First-principles data

Formula & Symmetry & System & Theory & Remark & Result & experiment \\
\hline
monoclinic aluminum hafnium niobium oxide AlHfNbO6 & P21/c & - & DFT-r2SCAN & - & crystal density 6.88 g cm⁻³; cohesive energy E_c 6.98 eV atom⁻¹ & - \\
tetragonal Be2GeO4 & I-42m & - & DFT-r2SCAN & - & net magnetic moment μ 0.00 μ_B/atom & - \\
hexagonal Ni6GeSiB & P-6 & - & DFT-r2SCAN & - & crystal density 8.29 g cm⁻³; E_compound − E_competing phases 1 meV per atom; cohesive energy E_c 5.11 eV atom⁻¹; DOS at E_F 0.45 per eV per atom & - \\
triclinic AgCuZn2Au2Si2Te8 & P1 & - & strained cells' stresses (r²SCAN) & - & P-wave modulus M as provided to AMSET 81 GPa & - \\
MgNiO2 & P4/mmm & temperature: 300 & DFT-HSE06 & without scattering by spins & phonon thermal conductivity in the direction of highest conductivity at 300 K from HSE06 Boltzmann transport calculations 44.24 W/mK; isotopically pure mean κ_L at 300 K (HSE06, BTE) 45.05 W/mK; κ_lat (a axis, 300 K, HSE06 BTE) 44.24 W/mK; κ_L along b at 300 K (BTE, HSE06) 44.24 W/mK; c-axis lattice thermal conductivity at 300 K from the Boltzmann transport equation with HSE06 39.96 W/mK & - \\
γ-TiCu & P4/nmm & (001) surface & DFT-r2SCAN & - & E_vac − E_F 4.50 eV & - \\
monoclinic Tl2SiTe4(010) & P21/c & - & r²SCAN+rVV10 & - & surface energy σ 0.29 J/m^2 & - \\
PdF2-type NiF2 & Pa-3 & - & r²SCAN+U & - & theoretical min. direct gap 4.68 eV & NiF2 (P42/mnm): band gap = 9.0 eV \\
white tin (Sn) & - & - & DFT-r2SCAN & - & E_form 0.13 eV atom⁻¹ & Sn (gray, Fd-3m): formation enthalpy = -2.1 kJ/mol, or -0.0218 eV/atom (298 K, relative to white Sn) \\
monoclinic InSb3S6 & P21/m & - & DFT-HSE06 & - & theoretical bandgap energy 1.03 eV & - \\
AlC2P & P-4m2 & - & DFT-r2SCAN & - & E_form -0.03 eV atom⁻¹ & - \\
orthorhombic TlSbTeO6 & Imma & - & r²SCAN+rVV10 & - & B_0 133 GPa & - \\